According to r²SCAN+D3(BJ)-ATM, aluminum hafnium tantalum oxide (AlHfTaO6) (space group P42nm, no. 102) (on the lattice of ScHfTaO6) has a total (electronic + ionic) dielectric constant of 47.5.
At the r2SCAN level, francium lanthanum sulfide (FrLaS2) (space group P63/mmc, no. 194) shows a total (electronic + ionic) dielectric constant of 12.5.
According to r²SCAN+D3(BJ), H2 La1 O2 Y1 (space group P-4m2, no. 115) (2 + 2 superlattice) has a total (electronic + ionic) dielectric constant of 16.1.
According to r²SCAN+D3(BJ)-ATM, magnesium aluminum sulfide (MgAl2S4) (space group P-42m, no. 111) has a total (electronic + ionic) dielectric constant of 6.8.
According to r2SCAN, RbLiZrF6 (space group P312) has a total (electronic + ionic) dielectric constant of 5.8.
According to r2SCAN, Cs1 I1 N3 Rb1 (space group P4212, no. 90) has a total (electronic + ionic) dielectric constant of 6.3.
At the PBEsol level, Be1 S1 Se2 Zn2 (space group Imm2, no. 44) shows a total (electronic + ionic) dielectric constant of 9.3.
At the PBEsol+D4 level, Br1 Cl2 Cs1 (space group P63/mmc, no. 194) shows a total (electronic + ionic) dielectric constant of 5.6.
At the PBEsol level, CdZn3S4 (space group R3m) (at 3 GPa) shows a total (electronic + ionic) dielectric constant of 8.8.
According to r2SCAN, F1 H2 K2 Na1 (space group Cm, no. 8) has a total (electronic + ionic) dielectric constant of 19.5.
According to PBEsol, Cd4 Mg1 S4 Te1 (space group I-4m2, no. 119) (remark: doubtful) has a total (electronic + ionic) dielectric constant of 10.0.
According to r2SCAN, scandium copper telluride (ScCuTe2) (space group P-421m, no. 113) (remark: doubtful) has a total (electronic + ionic) dielectric constant of 24.1.